{"compound": "Ge4 S1 Se1 Te2", "space_group": "R3m, #160", "system": "-1.5% biaxial strain in the (0001) plane", "method": "DFT-r2SCAN", "remark": "without LO-TO splitting", "highest Γ-point phonon frequency [1/cm]": 250}
{"compound": "K2LiTlI4", "space_group": "P2/m", "method": "PET-OMat-S (machine-learned potential)", "remark": "without LO-TO splitting", "highest Γ-point phonon frequency [1/cm]": 148}
{"compound": "Cu1 Ir1 Ru1 Ti1", "space_group": "Pmmm, #47", "method": "PET-OMAD-S (machine-learned potential)", "remark": "without LO-TO splitting", "highest Γ-point phonon frequency [1/cm]": 241}
{"compound": "ZnO2", "space_group": "Pa-3", "method": "DFT-PBEsol", "remark": "without LO-TO splitting", "highest Γ-point phonon frequency [1/cm]": 869}
{"compound": "N1 Y2", "space_group": "R3̄m, #166", "method": "r2SCAN+D3(BJ)", "remark": "without LO-TO splitting", "highest Γ-point phonon frequency [1/cm]": 382}
{"compound": "CuGaSTe", "space_group": "I212121", "system": "on the lattice of CuAlSTe", "method": "DFT-r2SCAN", "remark": "without LO-TO splitting", "highest Γ-point phonon frequency [1/cm]": 304}
{"compound": "Li1 O6 Sc2 Ta1", "space_group": "R3, #146", "method": "r2SCAN+D3(BJ)", "remark": "without LO-TO splitting", "highest Γ-point phonon frequency [1/cm]": 754}
{"compound": "La1 O9 Sr3 Y3", "space_group": "R3, #146", "method": "DFT-PBEsol", "remark": "without LO-TO splitting", "highest Γ-point phonon frequency [1/cm]": 633}
{"compound": "disodium selenate (Na₂SeO₄)", "space_group": "I4̄2m, #121", "method": "DFT-PBEsol", "remark": "without LO-TO splitting", "highest Γ-point phonon frequency [1/cm]": 844}
{"compound": "As1 Ba1 Na1", "space_group": "F4̄3m, #216", "method": "DFT-PBEsol", "remark": "without LO-TO splitting", "highest Γ-point phonon frequency [1/cm]": 141}
{"compound": "C2 N1 Ti3", "space_group": "I4/mmm, #139", "method": "DFT-r2SCAN", "remark": "without LO-TO splitting", "highest Γ-point phonon frequency [1/cm]": 666}
{"compound": "Ba2Zn4AlGaGe2", "space_group": "Amm2", "method": "DFT-PBEsol", "remark": "without LO-TO splitting", "highest Γ-point phonon frequency [1/cm]": 284}
{"compound": "Be2 S5 Zn3", "space_group": "R3m, #160", "method": "DFT-r2SCAN", "remark": "without LO-TO splitting", "highest Γ-point phonon frequency [1/cm]": 610}
{"compound": "Ag2 As1 P1 Sr2", "space_group": "P6̄m2, #187", "system": "at 3 GPa", "method": "DFT-HSE06", "remark": "without LO-TO splitting", "highest Γ-point phonon frequency [1/cm]": 240}
{"compound": "Al4 Pb1 S1 Sb4", "space_group": "R3m, #160", "system": "on the lattice of CdAl4Sb4S", "method": "PET-OMat-S (machine-learned potential)", "remark": "without LO-TO splitting", "highest Γ-point phonon frequency [1/cm]": 429}
{"compound": "Ag2 K1 Sb1 Se4", "space_group": "I4̄2m, #121", "system": "-0.5% biaxial strain in the (100) plane", "method": "MACE-MPA-0 (machine-learned potential)", "remark": "without LO-TO splitting", "highest Γ-point phonon frequency [1/cm]": 214}